Benchmark for C (Fd-3m)

### C11
| source | value | notes |
|---|---|---|
| Tersoff (force field) | 1088 GPa | calculated |
| r²SCAN+D4 | 1120 GPa | calculated |
| HSE06 | 1137 GPa | calculated |
| SevenNet-0 (machine-learned potential) | 642.4 GPa | calculated |
| LDA | 1105 GPa | calculated |
| SevenNet-l3i5 (machine-learned potential) | 811.5 GPa | calculated |
| HSE06+D3 | 1152 GPa | calculated |
| rVV10 | 1040 GPa | calculated |
| PBE0 | 1139 GPa | calculated |
| r²SCAN | 1112 GPa | calculated |
| BLYP | 1024 GPa | calculated |
| PET-MAD-S 1.6 (machine-learned potential) | 1001 GPa | calculated |
| GFN1-xTB (tight binding) | 1068 GPa | calculated |
| PBEsol | 1069 GPa | calculated |
| experiment | 1079 GPa | diamond, single crystal, 298 K, adiabatic |

### LO phonon
| source | value | notes |
|---|---|---|
| SCAN | 1343 cm⁻¹ | calculated |
| vdW-DF-cx | 1299 cm⁻¹ | calculated |
| PET-OMAD, harmonic, on a structure that the potential relaxed and DFT didn't | 1279 cm⁻¹ | calculated |
| r²SCAN-L | 1296 cm⁻¹ | calculated |
| PBEsol | 1306 cm⁻¹ | calculated |
| r²SCAN+rVV10 | 1326 cm⁻¹ | calculated |
| r²SCAN+D3 | 1332 cm⁻¹ | calculated |
| r²SCAN | 1324 cm⁻¹ | calculated |
| PET-OMat, harmonic, on a structure that the potential relaxed and DFT didn't | 1245 cm⁻¹ | calculated |
| HSE06 | 1372 cm⁻¹ | calculated |
| PBE0 | 1375 cm⁻¹ | calculated |
| BLYP | 1261 cm⁻¹ | calculated |
| LDA | 1323 cm⁻¹ | calculated |
| PBE | 1290 cm⁻¹ | calculated |
| experiment | 39.96 THz, or 1333 cm⁻¹ | diamond |

### Poisson's ratio
| source | value | notes |
|---|---|---|
| PBE | 0.073 | calculated |
| WC | 0.079 | calculated |
| vdW-DF-cx | 0.077 | calculated |
| PBEsol | 0.079 | calculated |
| HSE06 | 0.072 | calculated |
| revPBE+D3 | 0.069 | calculated |
| PBE0 | 0.072 | calculated |
| r²SCANh | 0.067 | calculated |
| GFN1-xTB (tight binding) | 0.137 | calculated |
| optB88-vdW | 0.071 | calculated |
| OFR2 | 0.074 | calculated |
| LDA | 0.082 | calculated |
| PBE+D3(BJ) | 0.068 | calculated |
| revPBE | 0.07 | calculated |
| experiment | 0.07 | diamond, indenter |
| experiment | 0.069 | diamond |
| experiment | 0.0704 | cubic, 298 K |